Calculated properties

We ran rev-vdW-DF2 on r2SCAN+rVV10 geometries on the reaction Ge-Ge + CH3OH → Ge-OCH3 + H-Ge of one molecule with one Ge-Ge bond in GeSe in the amorphous state (min. found across such bonds) (remark: barely checked against measurements; a learned potential made the glass; probably about 0.2 eV too low, to judge by coupled cluster on molecules; a higher saddle may lie on the way) and found that its TS energy (relative to the isolated molecule and bare glass) is 1.27 eV. We ran r2SCAN on r2SCAN+rVV10 geometries on the reaction Si-O + H2S → Si-SH + H-O of one molecule with one Si-O bond in amorphous silicon oxycarbide with 9% C and no H (modelled as Si42C10O64) (at one 1.67 Å bond picked as typical, with the attacked Si bonded to 3 O and 1 C, and the leaving O to 2 Si at an angle of 131° to the bond) (remark: barely checked against measurements; the glass is a bond-switching model; other bonds change too; probably about 0.2 eV too low, to judge by coupled cluster on molecules; the highest of 2 saddles) and found that its TS energy (relative to the isolated molecule and bare glass) is 2.77 eV and its E_act with respect to the molecule's most favorable state next to the bond is 3.00 eV. We ran rev-vdW-DF2 on r2SCAN+rVV10 geometries on the reaction Al-O + H2 → Al-H + H-O of one molecule with one Al-O bond in Al3O3N in the amorphous state (cleavage of one 1.74 Å bond selected for a low-lying TS, attacked Al coordinated to 3 O and 1 N, departing O to 3 Al at 117° and 126° relative to the cleaved bond) (remark: barely checked against measurements; a learned potential made the glass; probably about 0.2 eV too low, to judge by coupled cluster on molecules; the search is unsure in glasses with a metal; the attacked bond doesn't fully break) and found that its TS energy (relative to the isolated molecule and bare glass) is 1.36 eV and its E_act with respect to the molecule's most favorable state next to the bond is 0.70 eV. When the reaction Sr-O + H2 → Sr-H + H-O of one molecule with one Sr-O bond in SrTiO3 in the amorphous state (3 typical bonds, averaged) is calculated with r2SCAN on r2SCAN+rVV10 geometries (remark: barely checked against measurements; a learned potential made the glass; probably about 0.2 eV too low, to judge by coupled cluster on molecules; the search is unsure in glasses with a metal; reducing the cations instead may be far more favourable; many such bonds gave no path; at some sites the attacked bond doesn't fully break), the TS energy (relative to the isolated molecule and bare glass) is 1.77 eV.